Compound  Space group  System  Method  Remark  Result
LMP (LiMnPO₄)  Cmcm, orthorhombic  v_{P}⁰ center, 28-atom supercell  DFT-PBEsol  not the ground state  total magnetic moment per cell 15 μ_B; largest on-site spin moment 3.154 μ_B
cubic spinel Rh₂CuO₄  -  S_{O} center, site fraction 1/16  vdW-DF  -  total magnetic moment per cell 1.762 μ_B; largest on-site spin moment 0.171 μ_B
wolframite-type magnesium tungsten oxide  P2/c, monoclinic  Sb_{W} center, site fraction 1/4  DFT (r2SCAN)  -  total magnetic moment per cell 1 μ_B; largest on-site spin moment 0.297 μ_B
strontium fluorotitanate (SrTiF₆)  Fm3̄m, cubic  In_{Ti} center, site fraction 1/4  vdW-DF-C09  -  total magnetic moment per cell 0.999 μ_B; largest on-site spin moment 0.110 μ_B
Al₃Ga₅N₇P  Cm, monoclinic  Mn_{Al} center (site 2 of 3), site fraction 1/6  r2SCAN+rVV10  doubtful: the moment doesn't fit the electron count, so bands are partly filled on this k-mesh  total magnetic moment per cell 4.4 μ_B; largest on-site spin moment 3.972 μ_B
Cu₄BaO₄  P4/nbm, tetragonal  La_{Ba} center, site fraction 1/4  HSEsol  -  total magnetic moment per cell 7 μ_B; largest on-site spin moment 0.443 μ_B
AuRb₄ICl₂  P2/m, monoclinic  S_{Cl} center (site 2 of 2), site fraction 1/8  DFT-PBEsol  -  total magnetic moment per cell 1 μ_B; largest on-site spin moment 0.819 μ_B
Ba5Bi2O2  P4/mmm  neutral Bi vacancy (12-fold site), 36-atom cell  DD-RSH-CAM  doubtful  total magnetic moment per cell 1 μ_B
MnCaF₅  C2/c, monoclinic  Sn_{Mn} center, site fraction 1/4  DFT-PBEsol  not the ground state  total magnetic moment per cell 13 μ_B; largest on-site spin moment 3.681 μ_B
InMg₂SbN₄  Pmn2₁, orthorhombic  Ge_{Sb} center, site fraction 1/4  PBEsol+SOC  doubtful: the moment doesn't fit the electron count, so bands are partly filled on this k-mesh  total magnetic moment per cell 0.893 μ_B; largest on-site spin moment 0.201 μ_B; maximum absolute m_orb over all atomic sites 0.001 μ_B
RhSrNaF₆  P312, trigonal  Cuᵢ⁰ center, 27-atom supercell  vdW-DF-C09  -  total magnetic moment per cell 1 μ_B; largest on-site spin moment 0.514 μ_B
VNiO₄  Imma, orthorhombic  Mo_{V} center, site fraction 1/6  DFT (r2SCAN)  -  total magnetic moment per cell 7 μ_B; largest on-site spin moment 1.217 μ_B